oxygen vacancy near the a-SiO2/a-InGaZnO4 interface, 3.1 Å into the amorphous InGaZnO4 from interface 2, total charge +2, reaction: H in the O vacancy + H on a nearby anion → the vacancy + H2 by r²SCAN (remark: one path at one site in one model; the H2 is bound to the site; the end is hardly a minimum; the reactants have a lower arrangement; only H's modes are counted, with one too many at the saddle; not checked against measurements) → zero-point correction to the forward barrier (with hydrogen) -0.079 eV, zero-point correction to the forward barrier (with deuterium) -0.056 eV, zero-point correction to the reverse barrier (with hydrogen) -0.003 eV, zero-point correction to the reverse barrier (with deuterium) -0.002 eV, zero-point correction to the reaction energy (with hydrogen) -0.076 eV, zero-point correction to the reaction energy (with deuterium) -0.054 eV
regular O atom near the interface of amorphous Al2O3 on β-Ga2O3(-201), 1.9 Å into the amorphous Al2O3 from interface 2, total charge +1, reaction: O-H → H on another O, sought towards the channel's middle by r²SCAN (remark: one path at one site in one model; only H's modes are counted, with one too many at the saddle; not checked against measurements) → zero-point correction to the forward barrier (with hydrogen) -0.112 eV, zero-point correction to the forward barrier (with deuterium) -0.079 eV, zero-point correction to the reverse barrier (with hydrogen) -0.110 eV, zero-point correction to the reverse barrier (with deuterium) -0.078 eV, zero-point correction to the reaction energy (with hydrogen) -0.001 eV, zero-point correction to the reaction energy (with deuterium) -0.001 eV